DFT results

V₂FePt₃ (Cmmm, #65); PET-OMat-S (machine-learned potential) (remark: not the ground state); bulk elastic modulus 137 GPa